{"compound": "isolated system of one neutral oxygen atom and one neutral barium atom", "system": "lowest electronic state found, spin-unrestricted", "method": "scalar-relativistic LDA", "remark": "unlike r2SCAN's", "N↑ − N↓ at 0.25 Å separation": 2, "N↑ − N↓ at 0.5 Å separation": 0.00}
{"compound": "isolated system of one neutral cobalt atom and one neutral iodine atom", "system": "lowest electronic state found, spin-unrestricted", "method": "scalar-relativistic r2SCAN", "N↑ − N↓ at 0.3 Å separation": 0.00, "N↑ − N↓ at 0.4 Å separation": 2, "N↑ − N↓ at 0.45 Å separation": 0.00, "N↑ − N↓ at 0.5 Å separation": 0.00, "N↑ − N↓ at 0.6 Å separation": 0.00, "N↑ − N↓ at 0.7 Å separation": 0.00}
{"compound": "isolated system of one neutral iron atom and one neutral krypton atom", "system": "lowest electronic state found, spin-unrestricted", "method": "scalar-relativistic r2SCAN", "N↑ − N↓ at 1.2 Å separation": 2, "N↑ − N↓ at 1.3 Å separation": 2, "N↑ − N↓ at 1.4 Å separation": 2, "N↑ − N↓ at 1.5 Å separation": 2, "N↑ − N↓ at 1.6 Å separation": 2, "N↑ − N↓ at 1.8 Å separation": 4}
{"compound": "isolated system of one neutral sulfur atom and one neutral cobalt atom", "system": "lowest electronic state found, spin-unrestricted", "method": "scalar-relativistic MP2", "remark": "less sure, as one determinant describes the pair poorly; unlike r2SCAN's", "N↑ − N↓ at 0.35 Å separation": 3, "N↑ − N↓ at 1.8 Å separation": 1}
{"compound": "isolated system of one neutral cobalt atom and one neutral krypton atom", "system": "lowest electronic state found, spin-unrestricted", "method": "scalar-relativistic LDA", "remark": "unlike r2SCAN's", "N↑ − N↓ at 0.4 Å separation": 1, "N↑ − N↓ at 2 Å separation": 1}
{"compound": "an isolated pair of neutral Br and W atoms", "system": "lowest electronic state found, spin-unrestricted", "method": "scalar-relativistic Hartree-Fock", "remark": "unlike r2SCAN's", "N↑ − N↓ at 0.4 Å separation": 3, "N↑ − N↓ at 0.5 Å separation": 3, "N↑ − N↓ at 0.7 Å separation": 3, "N↑ − N↓ at 0.8 Å separation": 3, "N↑ − N↓ at 0.9 Å separation": 3, "N↑ − N↓ at 1 Å separation": 3}
{"compound": "isolated system of one neutral bromine atom and one neutral rhodium atom", "system": "lowest electronic state found, spin-unrestricted", "method": "scalar-relativistic r2SCAN", "remark": "the basis may hold a barely bound electron too tightly; spin-contaminated, so the true ground state's may differ", "N↑ − N↓ at 0.35 Å separation": 0.00}
{"compound": "isolated system of one neutral cadmium atom and one neutral tin atom", "system": "lowest electronic state found, spin-unrestricted", "method": "scalar-relativistic r2SCAN", "N↑ − N↓ at 1.5 Å separation": 2, "N↑ − N↓ at 1.6 Å separation": 2, "N↑ − N↓ at 1.8 Å separation": 2, "N↑ − N↓ at 2 Å separation": 2, "N↑ − N↓ at 2.2 Å separation": 2, "N↑ − N↓ at 2.4 Å separation": 2}
{"compound": "isolated system of one neutral carbon atom and one neutral krypton atom", "system": "lowest electronic state found, spin-unrestricted", "method": "scalar-relativistic r2SCAN", "N↑ − N↓ at 0.9 Å separation": 2, "N↑ − N↓ at 1 Å separation": 2, "N↑ − N↓ at 1.1 Å separation": 2, "N↑ − N↓ at 1.2 Å separation": 2, "N↑ − N↓ at 1.3 Å separation": 2, "N↑ − N↓ at 1.4 Å separation": 2}
{"compound": "an isolated pair of neutral He and As atoms", "system": "lowest electronic state found, spin-unrestricted", "method": "scalar-relativistic r2SCAN", "N↑ − N↓ at 0.07 Å separation": 1, "N↑ − N↓ at 0.1 Å separation": 1, "N↑ − N↓ at 0.125 Å separation": 1, "N↑ − N↓ at 0.15 Å separation": 1, "N↑ − N↓ at 0.2 Å separation": 1, "N↑ − N↓ at 0.25 Å separation": 1}
{"compound": "isolated system of one neutral krypton atom and one neutral osmium atom", "system": "lowest electronic state found, spin-unrestricted", "method": "scalar-relativistic Hartree-Fock", "remark": "unlike r2SCAN's", "N↑ − N↓ at 0.35 Å separation": 0.00, "N↑ − N↓ at 1.8 Å separation": 4, "N↑ − N↓ at 2 Å separation": 4}
{"compound": "isolated system of one neutral carbon atom and one neutral sodium atom", "system": "lowest electronic state found, spin-unrestricted", "method": "scalar-relativistic ωB97M-V", "remark": "unlike r2SCAN's", "N↑ − N↓ at 1.4 Å separation": 1}
{"compound": "isolated system of one neutral potassium atom and one neutral xenon atom", "system": "lowest electronic state found, spin-unrestricted", "method": "scalar-relativistic r2SCAN", "N↑ − N↓ at 2 Å separation": 1, "N↑ − N↓ at 2.2 Å separation": 1, "N↑ − N↓ at 2.4 Å separation": 1, "N↑ − N↓ at 2.6 Å separation": 1, "N↑ − N↓ at 2.8 Å separation": 1, "N↑ − N↓ at 3 Å separation": 1}
{"compound": "isolated system of one neutral neon atom and one neutral vanadium atom", "system": "lowest electronic state found, spin-unrestricted", "method": "scalar-relativistic ωB97M-V", "remark": "unlike r2SCAN's", "N↑ − N↓ at 2.2 Å separation": 3, "N↑ − N↓ at 2.4 Å separation": 3, "N↑ − N↓ at 2.6 Å separation": 3}
{"compound": "isolated system of one neutral manganese atom and one neutral rhodium atom", "system": "lowest electronic state found, spin-unrestricted", "method": "scalar-relativistic LDA", "remark": "unlike r2SCAN's", "N↑ − N↓ at 1.2 Å separation": 0.00, "N↑ − N↓ at 1.3 Å separation": 0.00, "N↑ − N↓ at 1.4 Å separation": 0.00}
{"compound": "an isolated pair of neutral Si and Fe atoms", "system": "lowest electronic state found, spin-unrestricted", "method": "scalar-relativistic ωB97M-V", "remark": "unlike r2SCAN's", "N↑ − N↓ at 0.9 Å separation": 0.00}